Computed values

## PtIn2GeO6 (space group R3), under uniaxial strain of +2.4% in the [0001] direction
HSE06 results
theoretical E_gap: 0.00 eV

## SnPtS4 (space group P-4m2)
GLLB-SC results
theoretical E_gap: 2.29 eV